Within DFT (PBEsol), diffusion of Si within the plane of the Σ3 (112)/[1-10] symmetric tilt GB of FCC Ir (remark: the same calculation in r2SCAN missed its lab check; may depend on the cell's width) is found to have a Si interstitial(cy) migration barrier along [11-1] of 3.28 eV.
The reaction Cl* + H* → HCl(g) (recombinative desorption) at two bonded surface atoms (Ga-Cl and As-H) on otherwise clean GaAs(111)A-(2×2) (1.66 nm² cell) was studied in transition-state theory on RPBE//r2SCAN+rVV10 (remark: r2SCAN+rVV10 missed its lab check on barriers), where its log10 k (k in s⁻¹) at 400 °C equals 5.9, its log10 k (k in s⁻¹) at 550 °C equals 7.2 and its log10 k (k in s⁻¹) at 700 °C equals 8.2.
Within r2SCAN+rVV10, the etch step (*C)3CH + CF3(g) → (*C)3C• + CHF3(g) (CF3• taking H) on diamond(111):H at one monolayer, one H bonded to each outermost C atom (0.88 nm² cell) (remark: its k-points omit Γ, so the gap may be too wide) is found to have a position of the slab's lowest empty electronic level after the step and loss of any gaseous product (vacuum level set to zero) of -1.83 eV.
An In atom (bonded to 5 O; 2.50 Å from the defect) at interstitial H (charge +1; as a hydroxyl; nearest metals In at 2.5 Å, Zn at 2.5 Å, Zn at 2.6 Å, Zn at 2.8 Å and Zn at 2.8 Å) in a-In-Zn-O (cation ratio In:Zn = 1:5) was studied in HSE06 on r2SCAN geometries (remark: such values missed their lab check, which had only other elements; a learned potential made the glass; includes a lasting rearrangement of the glass), where its ¹¹⁵In NMR quadrupolar coupling parameter C_Q equals 249 MHz.
Be on Al's site in alpha-Al2O3 in R-3c (net spin 2 μB at charge +1 and 1 μB at charge 0) was studied in HISS, where its configuration coordinate displacement ΔQ for the +1/0 transition equals 1.60 amu^½ Å and its largest atomic displacement between the +1 and 0 charge states equals 0.16 angstrom.
Within optB86b-vdW on r2SCAN geometries, Bi impurity in RhAl in Pm-3m, no. 221 (rich limits set by the pure elements or spontaneous vacancies, ignoring other compounds) (remark: the same calculation in r2SCAN missed its lab check; may not be converged with the cell's size; this route is in doubt) is found to have an equilibrium activation energy for diffusion by the Rh vacancy mechanism, relative to its most stable site (Rh-rich limit) of 7.82 eV and an Al-rich equilibrium activation enthalpy of diffusion via V_Rh, with its most stable site as the zero of energy of 2.79 eV.
Within PBE0-D3(BJ) on r2SCAN+rVV10 geometries, one N2 molecule in non-crystalline Al<sub>3</sub>O<sub>3</sub>N (remark: not checked against measurements; a learned potential made the glass; for the intact gas, which may also react with the glass; in some cells the gas is partly an ion, which semilocal DFT favours, or one of the path's saddles is unconfirmed, so the barrier may be too low, or a lower path may be missing) is found to have an overall permeation barrier along the optimal minimum-energy path (MEP) through the glass, referenced to the isolated gas species (5-cell median) of 5.03 eV and a median diffusion activation energy E<sub>D</sub> (5 cells, maximum along the most favourable pathway through the glass, measured from the most stable site) of 3.11 eV.
Within HSE06 on r2SCAN geometries, a Ga atom (bonded to 4 O; 2.64 Å from the defect) at an O vacancy with one H 2.2 Å away (charge -1; as H on metal; the missing O was bonded to 2 Ga and 1 Zn; the metals nearest to the vacant site are Ga at 1.2 Å, Zn at 1.9 Å, Ga at 2.4 Å, Ga at 2.7 Å and Zn at 3.1 Å) in a-Ga-Zn-O (cation ratio Ga:Zn = 2:1) (remark: such values missed their lab check; a learned potential made the glass; metals trap two of the electrons) is found to have a ⁷¹Ga quadrupole coupling C_Q (eQV_zz/h) of 13.3 MHz.
Within r2SCAN+rVV10, one Pd atom on a suspended 1H-MoS<sub>2</sub> monolayer having a single upper-face S vacancy, with 6% biaxial tensile strain (where it lands from below) is found to have a Bader charge on the Pd atom of 0.19 e, a Hirshfeld-partitioned spin magnetization on Pd of 0.01 μB, a total magnetization of 2 μB, a shortest Pd–S distance d<sub>min</sub> of 2.29 angstrom and a shortest Pd–Mo distance d<sub>min</sub> of 2.85 angstrom.
AlH(CH3) adsorbed on Al/Ir-terminated IrAl(110) precovered with 7.8 CH3 per nm² (1.02 nm² cell) was studied in optB88-vdW//rev-vdW-DF2 (remark: the same calculation in rev-vdW-DF2 missed its lab check on clean surfaces; the surface itself rearranges; the layer rearranges into a higher form than its reference, and a lower one may exist; a bond is so stretched that an adsorbate may be little more than its pieces), where its weakening of adsorption relative to the clean surface (positive if weaker) equals 1.86 eV.
a 180°-twisted heterobilayer of MgCl<sub>2</sub> atop PtSe<sub>2</sub> sliding from the stacking sequence AbC AcB to AbC BaC (sites lettered from the bottom, anions in capitals, strained to a common lattice) was studied in optB86b-vdW (remark: not checked against measurements), where its a-axis lattice constant equals 3.680 angstrom, its change in electrostatic potential difference across the slab (vacuum above minus vacuum below) equals -34.0 mV and its switchable vertical polarization in 2D (half the absolute difference in areal dipole density between the two states) equals 0.150 pC/m.
The reaction O-H* + O-SnI3* → (O)2SnI2* + HI (later ligand exchange; following O-H* + SnI4 → O-SnI3* + HI; the grafted Sn is bonded to one O of the surface) on a-SiO<sub>2</sub> (4.1 OH/nm²) (1.45 nm² cell) was studied in r2SCAN+rVV10 (remark: this method missed its lab check on barriers; one patch of a glass that a learned potential made), where its activation energy E<sub>a</sub> equals 1.44 eV and its back-reaction barrier from the surface-bound products equals 0.36 eV.
Within DD-PBE0 on HSE06 geometries, vanadium (V, which isn't a vacancy) on Si's site next to interstitial H in 4H-SiC in P63mc (4H polytype, charge -2, spin 1, on the quasi-cubic site of Si, about Cs symmetry, nucleus: Si with 4 C at 1.83 to 1.93 Å and 1 H at 1.87 Å, 2.94 Å from the atom with the most spin, mean of 2 alike) is found to have an atomic spin population (Voronoi partitioning) of 0.011 electrons.
Within r2SCAN meta-GGA, an In atom (bonded to 5 O; 2.71 Å from the defect) at interstitial H (charge +1; as a hydroxyl; nearest metals In at 2.6 Å, In at 2.7 Å, In at 2.7 Å, In at 2.9 Å and In at 2.9 Å) in amorphous In<sub>2</sub>O<sub>3</sub> (a-In<sub>2</sub>O<sub>3</sub>) (remark: not checked against measurements; a learned potential made the glass; without the cell's charged background, about 0.2 eV higher per unit of positive charge; with the core hole its sign may differ) is found to have an initial-state ΔBE(In 1s) vs. the In mean in the defect-free film of -0.02 eV and an initial-state chemical shift of the In 1s XPS binding energy from the same atom's defect-free value of 0.07 eV.
Within HSE06 ΔSCF on r2SCAN geometries, a Zn atom (neighbours O at 1.90, 1.92, 1.96 and 2.38 Å; nearest metal Zn at 2.58 Å; 2.24 Å from the defect) at an O vacancy (charge +2; the missing O was bonded to 4 Zn; nearest metals Zn at 1.6 Å, Zn at 1.9 Å, Zn at 2.2 Å, Zn at 2.5 Å and Zn at 3.1 Å) in amorphous Ga-Zn oxide (Ga:Zn = 1:5) (remark: not checked against measurements; a learned potential made the glass; includes a lasting rearrangement of the glass; without the cell's charged background, about 0.2 eV higher per unit of positive charge) is found to have a ΔBE(Zn 2p) relative to the Zn mean in the defect-free film of 0.62 eV.
the reaction Ru(C6H6)(tmm)* → Ru(CH2C(CH)CH2)(C6H6)* + H* on Ru(0001) precovered with 10.1 H per nm² (1.59 nm² cell, tmm: trimethylenemethane) was studied in harmonic transition-state theory on rev-vdW-DF2 (remark: this method missed its lab check on clean surfaces' barriers; the search may have missed a lower arrangement of the layer; may be too fast, as any rise to the separated fragments isn't counted), where its log10(k<sub>1</sub>/s⁻¹), forward step, T = 200 °C equals 7.8, its log10(k<sub>1</sub>/s⁻¹), forward step, T = 300 °C equals 8.7 and its log10(k<sub>1</sub>/s⁻¹), forward step, T = 400 °C equals 9.3.